r²SCAN-D4/SMD//B3LYP-D4 run on OH⁻ attack on a SiH2(OH)-SnH3 cluster representing SiGeSn with Si–Sn bond rupture in aqueous medium, 3 extra explicit H2O, [etchant] = 1 M, associative pathway (remark: this method missed its lab check) finished: Δ‡G at 25 °C (greatest increase from the reactants or any preceding local minimum) = 55.5 kJ mol⁻¹, common logarithm of the transition-state theory (TST) rate per bond per second in 1 molar etchant at 25 °C = 3.1
harmonic transition-state theory on RPBE//rev-vdW-DF2 run on *CH2CHCHCH2 → *CH2CHCHCH + *H on C54-TiSi2(111) (Si-terminated) finished: log₁₀ of the forward rate constant k_f (s⁻¹) at 200 °C = 1.9, log₁₀ of the forward rate constant k_f (s⁻¹) at 300 °C = 3.8, log₁₀ of the forward rate constant k_f (s⁻¹) at 400 °C = 5.1, base-10 logarithm of the reactive sticking coefficient at 300 °C = -11.1
ωB97X-D3(BJ) run on transition state of the gas-phase protolysis MoH2Cp2 + HCl → MoHCp2Cl + H2, reaction path with 2S+1 = 1 finished: H···H distance (forming bond) = 0.79 Å, MBO(H–H) for the bond being formed = 0.77
r²SCAN+rVV10 run on interstitial C inside the layer in free-standing monolayer 2H-MoSe2 (remark: the same atoms are lower as another defect; not checked against measurements) finished: formation energy when neutral (from graphite) = 3.80 eV
r²SCAN on HSE06 geometries run on 4H-SiC, pair made of a Si vacancy and the F interstitial, 4H polytype, charge 0, spin 3/2, on the hexagonal site of Si, about Cs symmetry, nucleus: C with 4 Si at 1.87 to 1.90 Å, 2.87 Å from the atom with the most spin, mean of 2 alike (remark: a state with opposed spins is lower; not HSE06's ground state) finished: Voronoi spin population of the atom = 0.042 electrons
r²SCAN run on Ru atom dissolved interstitially in amorphous Ta75Si25, starting positions at the largest voids, after relaxation, mean over sites (remark: a learned potential made the glass) finished: Bader charge of Ru at its equilibrium site = -1.41 e, Bader volume of Ru at rest = 18.2 Å3, μ(Ru) at the equilibrium site = 0.0 Bohr magnetons, nearest-neighbor distance of Ru in the relaxed structure = 2.36 Å
PBE0-D3(BJ) run on gas-phase reaction CH3CH(CH3)CH(CH3)CH3 → CH3C(CH3)C(CH3)CH3 + H2 (remark: not checked against measurements) finished: enthalpy of reaction at 298 K = 119.9 kJ mol⁻¹, ΔS_rxn (298 K, 1 bar) = 131 J/(mol K)
optB88-vdW//rev-vdW-DF2 run on SiH4 adsorbed on Ni/Si-terminated NiSi(111) precovered with 0.6 iPr-dad per nm², 1.54 nm² cell, iPr-dad: 1,4-diisopropyl-1,4-diazabutadiene (remark: the same calculation in rev-vdW-DF2 missed its lab check on clean surfaces; the clean surface's cell may differ in width) finished: shift in adsorption energy vs. the clean surface (positive if weaker) = -0.04 eV
optB88-vdW//rev-vdW-DF2 run on CH3N(CH3)CH2C(CH3)O on the Al/Ni-terminated (110) surface of NiAl (remark: the same calculation in rev-vdW-DF2 missed its lab check) finished: adsorption energy (negative values indicate binding) = -1.70 eV, energy of formation from CH4(g), H2O(g), NH3(g) and H2(g) = 3.64 eV
r²SCAN+rVV10 run on AlCl3 on the monoclinic ZrO2(-111) facet, hydroxylated with 2.3 terminal and 2.3 bridging OH per nm² and carrying 2.3 H2O per nm², molecular adsorption, coverage 0.75 nm⁻² (remark: not checked against measurements; distant slab atoms move, so it may depend on the cell's size; a bond of the surface opens) finished: adsorption energy relative to ½ Al2Cl6 = -2.74 eV
harmonic transition-state theory on r²SCAN+rVV10//rev-vdW-DF2 run on the reaction Ti(N(CH3)2)2(NH3)* → Ti(N(CH3)2)2(NH2)* + H* on N/Ti-terminated TiN(100) (remark: the same calculation in rev-vdW-DF2 missed its lab check on barriers; the barrier may be too low, as DFT didn't follow the whole path) finished: log₁₀ of the forward rate constant k_f (s⁻¹) at 200 °C = 9.1, log₁₀ of the forward rate constant k_f (s⁻¹) at 300 °C = 9.7, log₁₀ of the forward rate constant k_f (s⁻¹) at 400 °C = 10.1, log10(k_rev/s⁻¹) at 300 °C, per site at unit coverages = 4.6
rev-vdW-DF2 run on SiH3Cl adsorbate on a Mo/Si-terminated (110) slab of tetragonal MoSi2 (remark: this method missed its lab check) finished: adsorption energy (negative values indicate binding) = -1.61 eV, energy of formation from SiH4(g), HCl(g) and H2(g) = -2.37 eV